Task: estimate the r2SCAN+rVV10 result for Ir2O7Si (space group P1, No. 1).
Answer: formation energy from the elements -1.45 eV/atom

Q: What does r²SCAN give for Ni6SiTi (space group P4/mmm, No. 123)?
A: The formation energy from the elements is -0.45 eV/atom.

Q: What does r²SCAN give for B7GaTi4 (space group Cmmm, No. 65) (no spin)?
A: The calculated density is 4.79 g cm⁻³, the cohesive energy E_c is 6.39 eV/atom and the D(E_F) is 0.184 per eV per atom.

Task: estimate the r²SCAN result for Cr6Ge5SnTi6 (space group P-62m, No. 189).
Answer: formation energy from the elements -0.35 eV/atom

Task: estimate the r2SCAN+rVV10 result for Sb2Se7Si (space group P-1, No. 2).
Answer: computed electronic band gap 1.26 eV

Task: estimate the r2SCAN+rVV10 result for Ni2S5Y2 (space group Immm, No. 71).
Answer: cell volume per atom 17.6 Å³/atom

Task: estimate the r²SCAN result for AlB4Y (space group Pbam, No. 55).
Answer: B_0 182 GPa

Q: What does r2SCAN+rVV10 give for Ca2S4Sn (space group Cm, No. 8)?
A: The G is 15 GPa and the E-modulus is 40 GPa.